Computed values

| Crystal | Symmetry | Case | Method | Remark | Result |
|---|---|---|---|---|---|
| Sc12Co2IrSnSi2 | Immm | - | r2SCAN | - | bulk modulus 86 GPa |
| KNdTe2 | No. 166 | - | r2SCAN | 4f moments left out | net spin moment 0.00 μB per atom |
| Dy2NH2 | No. 164 | face: (0 0 1) | r2SCAN+rVV10 | - | A({0001})/A_total from the Wulff construction 29 % |
| Y8AlSi2O16(AsO4) | No. 1 | (11-1)-oriented surface | r2SCAN | - | surface energy γ 1.08 J/m^2 |
| PbBiTe2 | No. 166 | - | r2SCAN+rVV10 | - | formation energy -0.23 eV/atom |
| Ti5N4 | No. 164 | isolated Cu impurity | r2SCAN | - | copper heat of solution 2.08 eV; ΔH_sol(Cu) at saturation 2.11 eV; Cu-induced volume change per dopant atom 11.0 Å3; heat of solution at saturation minus that from the element 0.02 eV |
| ordered Hf0.5Zr0.5OS | No. 4 | N replacing O | the study of a defect (r2SCAN, along one configuration coordinate) | - | RT width of the acceptor PL band 0.45 eV; Huang–Rhys parameter S of the defect center 16.0 |
| Co2HfGe | No. 225 | (111)-oriented surface | r2SCAN | - | surface energy γ 2.38 J/m^2 |
| Mg10Ni5Sc4O21 | No. 12 | - | HSE06 | the magnetic order is undecided | J_s 0.17 T; ferromagnetic stabilization energy relative to the lowest competing magnetic order -31 meV per magnetic atom |
| CsTlSn2O3 | No. 198 | - | r2SCAN | - | hydrogenic acceptor ionization energy E_A 107.1 meV; acceptor Bohr radius 6.9 Å; static dielectric constant for point-charge screening 10.4 |
| Sr2BeAs2 | No. 72 | (001)-oriented surface | r2SCAN+rVV10 | - | surface energy γ 0.74 J/m^2 |
| InTa4Se8 | No. 160 | (02-21)-oriented surface | r2SCAN | may be polar | surface energy γ 0.54 J/m^2 |